DFT results

## AcAgCl4 (C2/m)
r²SCAN+rVV10 results
band centre from the valence band top (filled shells, Cl 3p): -2.81 eV

## MnGa2I2Cl6 (C2/m)
r²SCAN+U+rVV10 results
band centre from the valence band top (filled shells, I 5p): -0.79 eV
electrons per atom (filled shells, Cl 3p): 5.4
band centre from the valence band top (filled shells, Cl 3p): -2.83 eV